Calculated properties

Within r2SCAN, Al3GeLa2 (Pmm2, no. 25) is found to have a density ρ of 4.845 g/cm3, an average nearest-neighbour interatomic distance of 2.788 Å, a lattice parameter a of 4.374 Å, a unit-cell parameter b of 4.466 Å, a c-axis length of 7.569 Å and a mean distance d_avg of the 3 nearest atoms from the Ge site of 2.521 Å.

Li2GaRhO4 (P2/m) was studied in r2SCAN, where its density ρ equals 5.709 g/cm3, its average nearest-neighbour interatomic distance equals 2.038 Å, its lattice parameter a equals 5.060 Å, its unit-cell parameter b equals 2.967 Å, its c-axis length equals 5.156 Å and its angle β between the conventional lattice vectors a and c equals 109.7 °.

HfWSSe3 (P3m1) was studied in r²SCAN+rVV10, where its density ρ equals 7.927 g/cm3, its average nearest-neighbour interatomic distance equals 2.561 Å, its lattice parameter a equals 3.445 Å, its c-axis length equals 12.87 Å and its mean distance d_avg of the 6 nearest atoms from the Hf site equals 2.583 Å.

S2Sc2Se (Pm, no. 6) was studied in r2SCAN, where its density ρ equals 3.366 g/cm3, its average nearest-neighbour interatomic distance equals 2.547 Å, its lattice parameter a equals 6.570 Å, its unit-cell parameter b equals 3.773 Å, its c-axis length equals 9.496 Å and its angle β between the conventional lattice vectors a and c equals 102.4 °.

Hg3Se4Zn (I-42m, no. 121) was studied in r2SCAN, where its density ρ equals 7.381 g/cm3, its average nearest-neighbour interatomic distance equals 2.542 Å, its lattice parameter a equals 6.051 Å, its c-axis length equals 12.08 Å and its mean distance d_avg of the 4 nearest atoms from the Se site equals 2.622 Å.

Ca2AgInS4 (Cm) was studied in r2SCAN, where its density ρ equals 3.340 g/cm3, its average nearest-neighbour interatomic distance equals 2.607 Å, its lattice parameter a equals 13.93 Å, its unit-cell parameter b equals 4.619 Å, its c-axis length equals 8.248 Å and its angle β between the conventional lattice vectors a and c equals 126.1 °.

AuAlS2 (Ibam) was studied in r²SCAN+D3(BJ), where its density ρ equals 5.634 g/cm3, its average nearest-neighbour interatomic distance equals 2.289 Å, its lattice parameter a equals 6.343 Å, its unit-cell parameter b equals 8.953 Å, its c-axis length equals 5.980 Å and its min. NN distance for Au equals 2.335 Å.

Within r2SCAN, Lu2YAlO6 (R-3) is found to have a density ρ of 7.593 g/cm3, an average nearest-neighbour interatomic distance of 2.016 Å, a lattice parameter a of 5.610 Å, a c-axis length of 13.52 Å and a mean distance d_avg of the 6 nearest atoms from the Lu site of 2.266 Å.

LuWO4 (Cmmm) was studied in PBEsol, where its density ρ equals 9.409 g/cm3, its average nearest-neighbour interatomic distance equals 1.988 Å, its lattice parameter a equals 6.726 Å, its unit-cell parameter b equals 6.850 Å, its c-axis length equals 3.239 Å and its mean distance d_avg of the 6 nearest atoms from the Lu site equals 2.192 Å.

InO4P (I-4, no. 82) was studied in PBEsol, where its density ρ equals 3.376 g/cm3, its average nearest-neighbour interatomic distance equals 1.628 Å, its lattice parameter a equals 5.199 Å, its c-axis length equals 7.635 Å and its mean distance d_avg of the 4 nearest atoms from the In site equals 2.028 Å. Measurements on InO4P (orthorhombic, Cmcm) find a density of 4.9 g/cm³ (298 K).

Within r²SCAN+D3(BJ), TaTe6Zr2 (P-3m1, no. 164) is found to have a density ρ of 7.088 g/cm3, an average nearest-neighbour interatomic distance of 2.863 Å, a lattice parameter a of 3.883 Å, a c-axis length of 20.25 Å and a mean distance d_avg of the 3 nearest atoms from the Te site of 2.864 Å.

Within r2SCAN, Ga4P3As (P-43m) is found to have a density ρ of 4.452 g/cm3, an average nearest-neighbour interatomic distance of 2.376 Å, a lattice parameter a of 5.503 Å and a mean distance d_avg of the 4 nearest atoms from the As site of 2.424 Å.

MgZn4S5 (R3m) was studied in r2SCAN, where its density ρ equals 3.675 g/cm3, its average nearest-neighbour interatomic distance equals 2.341 Å, its lattice parameter a equals 3.846 Å, its c-axis length equals 47.23 Å and its mean distance d_avg of the 4 nearest atoms from the S site equals 2.357 Å.

Ga2NSc6 (Fm-3m, no. 225) (+1% equibiaxial strain in (001)) was studied in r2SCAN, where its density ρ equals 4.113 g/cm3, its average nearest-neighbour interatomic distance equals 2.374 Å, its shortest Ga–neighbor distance in the first coordination shell equals 3.105 Å, its largest Ga–ligand distance in the first coordination shell equals 3.133 Å and its strain along the (001) plane normal equals -0.837 %.

Within PBEsol, TaNbTiN3 (Amm2) is found to have a density ρ of 9.789 g/cm3, an average nearest-neighbour interatomic distance of 2.178 Å, a lattice parameter a of 2.804 Å, a unit-cell parameter b of 2.911 Å, a c-axis length of 15.12 Å and a mean distance d_avg of the 6 nearest atoms from the Ti site of 2.176 Å.

Cd5ZnS5Te (Cm) was studied in r2SCAN, where its density ρ equals 5.395 g/cm3, its average nearest-neighbour interatomic distance equals 2.492 Å, its lattice parameter a equals 20.22 Å, its unit-cell parameter b equals 3.879 Å, its c-axis length equals 7.372 Å and its angle β between the conventional lattice vectors a and c equals 103.0 °.

Within r2SCAN, Ca3SeSiC2 (Cmmm) is found to have a density ρ of 2.362 g/cm3, an average nearest-neighbour interatomic distance of 2.198 Å, a lattice parameter a of 5.445 Å, a unit-cell parameter b of 11.88 Å, a c-axis length of 5.465 Å and an average C nearest-neighbor distance of 1.709 Å.

Within HSE06, Cd2MnS3 (P6_3mc, no. 186) (remark: not the ground state) is found to have a density ρ of 4.237 g/cm3, an average nearest-neighbour interatomic distance of 2.497 Å, a lattice parameter a of 4.124 Å, a c-axis length of 20.01 Å and a mean distance d_avg of the 4 nearest atoms from the Mn site of 2.475 Å.

CdMg4STe4 (Imm2, no. 44) was studied in HSE06, where its density ρ equals 3.942 g/cm3, its average nearest-neighbour interatomic distance equals 2.670 Å, its lattice parameter a equals 4.481 Å, its unit-cell parameter b equals 22.46 Å, its c-axis length equals 6.296 Å and its average distance from Mg to its 4 nearest neighbors equals 2.746 Å.

Al2In3P4Sb (Imm2, no. 44) was studied in r2SCAN, where its density ρ equals 4.248 g/cm3, its average nearest-neighbour interatomic distance equals 2.492 Å, its lattice parameter a equals 4.130 Å, its unit-cell parameter b equals 4.157 Å, its c-axis length equals 29.33 Å and its mean distance d_avg of the 4 nearest atoms from the Sb site equals 2.685 Å.

AgMg2Y3 (P4/mmm, no. 123) was studied in r2SCAN, where its density ρ equals 4.458 g/cm3, its average nearest-neighbour interatomic distance equals 3.214 Å, its lattice parameter a equals 3.734 Å, its c-axis length equals 11.31 Å and its average distance from the Y site to the atoms in its nearest-neighbour shell equals 3.404 Å.

Within r2SCAN, InLiSc2 (Cmcm, no. 63) is found to have a density ρ of 4.072 g/cm3, an average nearest-neighbour interatomic distance of 3.013 Å, a lattice parameter a of 6.676 Å, a unit-cell parameter b of 10.41 Å, a c-axis length of 4.966 Å and a mean distance d_avg of the 12 nearest atoms from the Li site of 3.128 Å.

Within HSE06, Cs2Rb3KAt6 (Cm) is found to have a density ρ of 4.424 g/cm3, an average nearest-neighbour interatomic distance of 3.801 Å, a lattice parameter a of 28.33 Å, a unit-cell parameter b of 5.435 Å, a c-axis length of 9.415 Å and an angle β between the conventional lattice vectors a and c of 109.4 °.

Within r²SCAN+D3(BJ), PoSe8Te3 (C2, no. 5) is found to have a density ρ of 5.835 g/cm3, an average nearest-neighbour interatomic distance of 2.495 Å, a lattice parameter a of 10.72 Å, a unit-cell parameter b of 8.394 Å, a c-axis length of 7.742 Å and an angle β between the conventional lattice vectors a and c of 91.66 °.